| Formula | Symmetry | Case | Method | Remark | Result |
|---|---|---|---|---|---|
| tetragonal HgCdTe$_{2}$ | P$\bar{4}$m2, tetragonal | $\mathrm{Li_{Cd}}$ | r2SCAN+rVV10 with HSE06 band edges | - | (−1/0) level relative to the valence band maximum 0.02 eV; (−1/0) level's depth below the conduction band minimum 0.70 eV |
| HfOS | P213 | Fe on Hf's site | r2SCAN with HSE06 band edges | - | zero-phonon line for hole capture in charge state -2 2.42 eV; reorganisation energy λ for hole capture by a centre of charge -2 0.41 eV; average phonon energy for hole capture in charge state -2 50 meV; lower bound on the electron–phonon coupling strength (Huang–Rhys S) for hole capture at defect charge -2 8.2; classical hole capture barrier (q = -2) 2.49 eV; emission peak energy for radiative hole capture in charge state -2 2.01 eV |
| tetragonal lanthanum silver oxysulfide | P4/nmm, tetragonal | $\mathrm{V_{Ag}}$ | DD-RSH-CAM | The perfect crystal gains by a distortion that a defect or a carrier set off in another calculation, so it is probably unstable at 0 K, and these numbers are for the undistorted form | (−1/0) level relative to the valence band maximum 0.02 eV; (−1/0) level's depth below the conduction band minimum 2.79 eV |
| rutile germanium dioxide | P4$_{2}$/mnm, tetragonal | $\mathrm{H_{i}}$-$\mathrm{Si_{Ge}}$ complex | DFT-HSE06 | - | total magnetization for charge state q = +1 0 Bohr magnetons |
| monoclinic Hf$_{3}$O$_{3}$N$_{2}$ | Cm, monoclinic | $\mathrm{V_{O}}$, site 2a at 0.81 0 0.32 | r2SCAN with HSE06 band edges | further charges may be stable | number of unpaired electrons in the +2 charge state 0.00; number of unpaired electrons in the +1 charge state 1; number of unpaired electrons in the 0 charge state 0.00 |
| tetragonal MgNiO$_{2}$ (100) | I4$_{1}$/amd, tetragonal | top layer MgNiO$_{2}$, then MgNiO$_{2}$, from the bulk band edges | r2SCAN+U | - | VBM depth below vacuum 5.24 eV |
| Hf5Ge3 | P63/mcm | (0001) surface, ending in Hf3Ge3 over 2 Hf and, on the other side, ending in 2 Hf over Hf3Ge3 | DFT-r2SCAN | - | surface energy γ̄ (mean of top and bottom surfaces) 1.90 J/m²; average tensile surface stress (τ$_{11}$ + τ$_{22}$)/2 2.2 N/m |
| tetragonal La$_{5}$Ag$_{4}$Zn (100) | P4/mmm, tetragonal | top layer 5 La, then Ag$_{4}$Zn | DFT-r2SCAN | - | electron work function 2.96 eV |